Computed values

According to PBEsol, In substituting for Sn in La3Ir2PtSn3 in P31m (1 in 9) has a substitutional energy of 0.4 eV.
At the PET-MAD-S 1.6 (machine-learned potential) level, Sc substituting for Zr in zirconium monotelluride in P-6m2, hexagonal (1 in 18) shows a substitutional energy of -0.6 eV.
According to r2SCAN, Ca substituting for In in wolframite-type indium orthovanadate (1 in 4) has a substitutional energy of -1.5 eV.
At the HSE06 level, Cd substituting for Zn in Zn2Al7 in P-31m, trigonal (1 in 6) shows a substitutional energy of 0.4 eV.
According to LDA, Ni substituting for Ag in chalcopyrite silver gallium ditelluride (1 in 8) (remark: doubtful: it includes the strain energy of another functional's geometry) has a substitutional energy of 0.8 eV.
At the HSE06 level, Sb substituting for Sn in Pd6SnBi2 in Cm (1 in 4) (remark: doubtful) shows a substitutional energy of 0.4 eV.
According to LDA, P substituting for B in dicobalt boride in I4/mcm, tetragonal (1 in 8) has a substitutional energy of -0.2 eV.
According to LDA, C substituting for As (site 2 of 3) in InGa6As7 in R3, rhombohedral (1 in 14) (remark: doubtful: it includes the strain energy of another functional's geometry) has a substitutional energy of 2.7 eV.
According to PET-OMat-S (machine-learned potential), Te substituting for Se (site 3 of 4) in a sheet of PtSSe (1 in 12) has a substitutional energy of 0.1 eV.
At the PBEsol level, Sb substituting for Se in Pb3S2Se in C2/c, monoclinic (1 in 6) (remark: doubtful) shows a substitutional energy of 1.7 eV.
According to LDA, Pd substituting for Mo in molybdenite (moly disulfide) in P63/mmc, hexagonal (1 in 18) (remark: doubtful: it includes the strain energy of another functional's geometry) has a substitutional energy of 5.2 eV.
According to r2SCAN+rVV10, I substituting for Te (2-fold site) in Al5Sb3Te3 in Pm, monoclinic (1 in 9) has a substitutional energy of 0.5 eV.
At the r2SCAN+rVV10 level, Te substituting for Ti in CaTi2O4 in Cmcm (1 in 12) shows a substitutional energy of 6.7 eV.
At the r2SCAN level, N substituting for C (site 2 of 4) in Hf5Ti2C7 in C2/m, monoclinic (1 in 21) shows a substitutional energy of -2.3 eV.
According to r2SCAN, Ni substituting for W in W2B in I4/mcm (1 in 16) has a substitutional energy of 0.6 eV.
According to r2SCAN+rVV10, Sc substituting for Ta in Ta2GaC MAX phase in P63/mmc (1 in 16) has a substitutional energy of -0.8 eV.